Relaxed structures from a DFT study of the gas-phase ligand exchange Rh(CH3)Cl2 + Al(CH3)3 → Rh(CH3)2Cl + Al(CH3)2Cl

They can include metastable forms and fragments. Learned potentials proposed many of the starting structures.

The products' complex (1 Al, 4 C, 2 Cl, 12 H and 1 Rh atoms, triplet), relaxed in ωB97X-D3(BJ):
20
pbc="F F F"
Rh -0.211 -1.317 0.593
C -0.961 -3.025 -0.143
H -0.123 -3.741 -0.205
H -1.351 -2.816 -1.151
H -1.754 -3.424 0.508
Cl 0.978 -0.421 -1.341
Cl -0.86 0.978 1.109
Al 0.28 1.676 -0.748
C 0.12 -2.065 2.424
H 0.674 -1.309 3.003
H 0.686 -3.008 2.372
H -0.869 -2.239 2.882
C -1.028 2.254 -2.066
H -0.557 2.44 -3.047
H -1.523 3.191 -1.759
H -1.816 1.499 -2.217
C 1.836 2.674 -0.146
H 2.514 2.909 -0.985
H 2.418 2.11 0.601
H 1.546 3.633 0.316

The reactants' complex (1 Al, 4 C, 2 Cl, 12 H and 1 Rh atoms, triplet), relaxed in ωB97X-D3(BJ):
20
pbc="F F F"
Rh 0.279 1.037 1.585
C -1.167 1.706 0.319
H -1.537 2.605 0.832
H -0.747 1.998 -0.654
H -1.99 0.983 0.227
Cl -1.279 0.258 2.991
Cl 1.651 2.67 0.902
Al 0.093 -0.489 -0.419
C -1.404 -1.723 -0.335
H -2.218 -1.429 -1.019
H -1.821 -1.79 0.682
H -1.088 -2.738 -0.635
C 0.946 0.195 -2.024
H 0.209 0.526 -2.774
H 1.611 1.044 -1.8
H 1.557 -0.591 -2.504
C 1.508 -0.859 1.088
H 1.616 -1.722 0.391
H 1.293 -1.32 2.063
H 2.487 -0.36 1.086
